Calculated properties

Calculations on the C_{N}-V_{N} complex in wurtzite aluminum nitride (charge +3, spin 1/2, about Cs symmetry, nucleus: Al with 4 N at 1.88 to 1.92 Å, 4.82 Å from the atom with the most spin, mean of 2 alike) with r²SCAN on HSE06 geometries yield a ²⁷Al C_Q of 2.38 MHz and a N↑ − N↓ in the atom's Voronoi cell of 0.006 electrons.

Calculations on Ba-doped tetragonal (P42/nmc) HfO2 with Ba on 3.12% of cation sites and compensating vacancies on 1.56% of O sites (clamped to the polar phase's (001) plane at 0% biaxial strain, in its own lowest orientation, one quasi-random Hf31BaO63 cell) with DFT-r2SCAN (remark: the same calculation in r2SCAN+rVV10 missed its lab check; the tetragonal cell is distorted, and is tetragonal only on average) yield a relative energy with respect to the ferroelectric Pca2_1 film of 76.2 meV per formula unit.

With rev-vdW-DF2, we obtain for CHCHCH* → CHCHC* + H* on the Si-terminated C54-TiSi2(111) surface a C–H distance in the transition state, breaking bond of 1.52 Å, an absolute value of the transition-state imaginary frequency, frozen slab of 1010 cm⁻¹, a q_ads(TS), net Bader charge of -2.33 e and a ΔZPE‡ (forward) of -0.19 eV.

With HSE06 ΔSCF on r²SCAN+rVV10 geometries, we obtain for a Ti atom (bonded to 4 N, and to O of the surface) of intact adsorbed Ti(NMe2)4 on clean MgO(100) (coverage 0.71 per nm²) (remark: its lab check passed, but had no case like this; its calibration, in a metal, may not carry over; less sure for a transition metal in a compound) a Ti 2p3/2 binding energy (referenced to the vacuum level of the adsorbate-free surface, calibrated to one measured line) of 460.72 eV.

Calculations on In_{Ga} in IGZO (InGaZnO4) (space group P2/m) (Ga and Zn ordered in rows, charge 0, atom: O with 4 In at 2.08 to 2.22 Å, 2.1 Å from the defect) with PBEsol ΔSCF on r²SCAN geometries (remark: such values missed their lab check) yield an O 1s binding energy shift with respect to the corresponding site in the pristine bulk of 0.06 eV and an O 1s XPS chemical shift vs. the mean of all oxygen sites in the defect-free crystal of -0.06 eV.

With optB88-vdW//r²SCAN+rVV10, we obtain for the reaction [CHO2]* + Mo(CO)6 → [CHO2]Mo(CO)5* + CO at a full inhibitor layer of HCOOH (bound by HCOOH + NH2* → CHO2* + NH3; 4.3 per nm²), less one molecule per cell, on amorphous Si3N4 with 4.3 NH2 and 4.3 NH per nm² (1.16 nm² cell) (remark: not checked against measurements; its edge-sharing tetrahedra may be unusually reactive; one patch of a glass that a learned potential made; the slab has a lower form) an energy of the transition state with respect to the separated reactants of 0.47 eV, an activation barrier from the adsorbed state of 1.24 eV, an energy of the adsorbed products relative to the separated reactants of -0.16 eV and a ΔE_r for non-interacting reactants going to non-interacting products of 0.14 eV.

With ωB97M-V//ωB97X-D3(BJ), we obtain for the gas-phase dissociation IrCp(C2H4)(CO) → Ir(C2H4)(CO) + Cp (remark: not checked against measurements) a BDE(0 K) of 4.09 eV.

With r²SCAN+rVV10, we obtain for the band of the C-H stretch of CH3 bonded to N (the higher in wavenumber of 2 such; 2 modes per cell) at the reacting site after the step Ge-H* + SiMe3(NMe2) → Ge-NMe2* + SiHMe3 on H-passivated Ge(100)-2×1 surface made up of H–Ge–Ge–H dimers (1.3 nm² cell) (remark: the product may have lower forms) a harmonic vibrational frequency of the band's lowest mode of 3005 cm⁻¹, a harmonic wavenumber of the highest mode in the band of 3015 cm⁻¹, a vibrational wavenumber (harmonic, probing field normal to the surface) of 3012 cm⁻¹ and a band position (harmonic, electric vector parallel to the surface) of 3007 cm⁻¹.

With HSE06 on r²SCAN geometries, we obtain for an O atom (neighbours Ga at 1.86 Å (which has 3 O), In at 2.10 Å (5 O), In at 2.16 Å (5 O); 3.18 Å from the defect) at an O vacancy holding one H (charge 0; as H on metal; the missing O was bonded to 2 In and 1 Ga; nearest metals In at 1.9 Å, In at 2.0 Å, Ga at 2.7 Å, In at 3.4 Å and In at 3.6 Å) in amorphous oxide of In and Ga in the atomic ratio 2:1 (remark: not checked against measurements; a learned potential made the glass; it may ionize in a larger cell; this form is never the stable one in HSE06) an isotropic ¹⁷O hyperfine constant a_iso of -39.0 MHz, a smallest-magnitude principal component of the oxygen-17 hyperfine interaction of -25.1 MHz, a ¹⁷O hyperfine tensor eigenvalue of second-largest magnitude of -26.1 MHz and a ¹⁷O hyperfine tensor eigenvalue of greatest magnitude of -65.6 MHz.

Calculations on the carbon-depositing step CHC* → CH* + C* on mixed cobalt/silicon-terminated CoSi2(110) with r²SCAN+rVV10//rev-vdW-DF2 (remark: the same calculation in rev-vdW-DF2 missed its lab check) yield a forward activation barrier from the adsorbed reactant of 1.88 eV.

Calculations on an ordered monolayer of the silanetriol C12H28O3Si (O-H* + R-Si(OH)3 → O-Si(OH)2R* + H2O, R = dodecyl) on hydroxylated α-quartz SiO2(0001) (9.7 geminal silanols/nm²) with optB88-vdW on rev-vdW-DF2 geometries (remark: this kind of calculation missed its lab check; the silanes aren't cross-linked; at one density or more, includes a rearrangement of the surface) yield a grafting density σ with the lower energy per molecule (tested at 3.25 and 4.87) of 4.87 molecules/nm².

Calculations on the gas-phase ion-pair formation e⁻ + c-C4F6 → C4F5⁺ (SMILES F[C]1C(F)=C(F)C1(F)F) + F⁻ + e⁻ (parent molecule: hexafluorocyclobutene) with CCSD(T)//ωB97X-D3(BJ) (remark: not checked against measurements) yield a 0 K thermochemical threshold energy of 9.77 eV.

Calculations on Ta_{Hf} in polar orthorhombic hafnium oxide (space group Pca21) (net spin 0 μB at charge -3 and 1 μB at charge -4) with DFT-r2SCAN (remark: from an extrapolated curve; such values missed their lab check) yield a Franck–Condon energy E_FC in final charge state -4, from the ground-state geometry of initial charge state -3 of 0.87 eV and an electron–phonon coupling strength (Huang–Rhys factor) in charge state -4, from the geometry of charge state -3 of 45.

Calculations on HN(CH3)2 adsorbed on Mo/N-terminated β-Mo2N(001) with rev-vdW-DF2 (remark: this method missed its lab check) yield an adsorption energy (negative values indicate binding) of -1.51 eV and a formation energy E_f with respect to gaseous CH4, NH3 and H2 of 0.38 eV.

With DFT-r2SCAN, we obtain for interstitial H near the interface of amorphous HfO2 on amorphous In2O3 (5.4 Å into the amorphous HfO2 from interface 2, bonded to 1 O at charge +1, bonded to 2 Hf at charge -1, Fermi level at the VBM of amorphous In2O3, against H2 molecules) (remark: one site in one model; not checked against measurements) a formation energy, charge state +1 of -2.26 eV, a formation energy, charge state 0 of 2.34 eV and a formation energy, charge state -1 of 3.10 eV.

With harmonic transition-state theory on RPBE//rev-vdW-DF2, we obtain for dissociation of adsorbed CCCC into 2 adsorbed C2 on the Si-terminated NiSi2(111) surface (remark: the surface itself rearranges) a log10 of the forward rate coefficient in s⁻¹ at 200 °C of 5.6, a log10 of the forward rate coefficient in s⁻¹ at 300 °C of 7.0, a log10 of the forward rate coefficient in s⁻¹ at 400 °C of 8.0 and a log10 of the reverse rate constant in s⁻¹ at 300 °C, per site at unit coverages of 8.1.

With HSE06+rVV10 on r²SCAN+rVV10 geometries, we obtain for one Pd atom on free-standing monolayer 1H-MoS2 with a vacancy of one Mo and three of its S neighbours (cut from the upper face) (where it lands from above, in a periodic sheet of 77 atoms) a HOMO energy referenced to vacuum at the atom-bearing face of -6.18 eV and a LUMO level, with the atom-side vacuum level as zero of -5.28 eV.

Calculations on V_O near the orthorhombic Hf0.5Zr0.5O2(100)/amorphous SiO2 interface (0.3 Å into the orthorhombic Hf0.5Zr0.5O2 from interface 1, total charge 0, reaction: the O vacancy + H2 → 2 H on its cations) with r²SCAN+rVV10 (remark: one path at one site in one model; the bonds that change differ from those named; not checked against measurements) yield a reverse energy barrier of 1.70 eV.

With LAK on r²SCAN geometries, we obtain for an O atom (bonded to 2 In and 2 Zn at 1.92 to 2.36 Å) in amorphous oxide of In and Zn in the atomic ratio 2:1 (defect-free, quenched sample 2) (remark: such values missed their lab check; a learned potential made the glass) a ¹⁷O quadrupolar coupling constant C_Q of -2.56 MHz.

With rev-vdW-DF2//r²SCAN+rVV10, we obtain for the reaction O-H* + MgCp2 → O-Mg(C5H5)* + CpH (first ligand exchange) on Si(100)-(2×1), with one OH and one H on each dimer, and every OH on the same side of the row (1.18 nm² cell) (remark: not checked against measurements; a ligand has slipped in that state) a reactant E_ad (negative for exothermic adsorption) of -0.74 eV.

With transition-state theory on rev-vdW-DF2//r²SCAN+rVV10, we obtain for the reaction Ru(tmm)(CO)3 → Ru(tmm)(CO)2* + CO (Ru(tmm)(CO)3 = tricarbonyl(trimethylenemethane)ruthenium) at a full inhibitor layer of butanethiol (bound by BuSH + OH* → C4H9S* + H2O; 3.1 per nm²) on amorphous Ta2O5 with 4.7 OH per 100 Å² of surface (1.27 nm² cell, gas at 10 Pa) (remark: not checked against measurements; from a constrained structure, not a true saddle; one patch of a glass that a learned potential made; the slab has a lower form; with estimated vibrations) a log10 of the site-normalized net reaction rate in s⁻¹ at 150 °C, with competing channels neglected of -15.9, a log10 of the site-normalized net reaction rate in s⁻¹ at 250 °C, with competing channels neglected of -13.0 and a log10 of the site-normalized net reaction rate in s⁻¹ at 350 °C, with competing channels neglected of -11.0.

Calculations on the gas-phase silylation reaction Ir(CH2CHCH2)(CO)3 + SiH4 → Ir(SiH3)(CO)3 + CH3CHCH2 with PBE0-D3(BJ)//ωB97X-D3(BJ) (remark: not checked against measurements) yield an enthalpy of reaction at 298 K of -26.3 kJ/mol.

Calculations on Si–Si bond cleavage by water in the Si cluster model Si(OH)3-SiH3 in the aqueous phase (3 further explicit waters, in pure water, associative path) with ωB97M-V/SMD//B3LYP-D4 (remark: this method missed its lab check) yield an E_el(product complex) − E_el(separated reactants) of -146.1 kJ/mol.

With HISS, we obtain for oxygen vacancy in amorphous In–Zn–O (In:Zn = 1:1) (162-atom sample no. 4, Fermi level at the conduction band minimum, against ½O2) (remark: a learned potential made the glass; not checked against measurements; the highest saddle's energy is only estimated) an E_f + E_m (lowest formation energy, long-range migration barrier), q = +2 of 3.84 eV.